Calculated properties

We ran SOGGA on neutral antisite gallium on the indium sublattice (next to 1 In, 1 S and 2 Se) in ordered In0.75Ga0.25Se0.5S0.5 (Pm, no. 6) (32-atom cell, chemical potentials of the pure elements) (remark: doubtful: it includes the strain energy of another functional's geometry) and found that its formation enthalpy is -0.18 eV.
We ran SOGGA on the neutral iron vacancy (site 2 of 4) in Fe13Si3 (Pm-3m, no. 221) (32-atom host supercell, Fe-rich regime) (remark: doubtful: it includes the strain energy of another functional's geometry) and found that its formation enthalpy is 2.70 eV.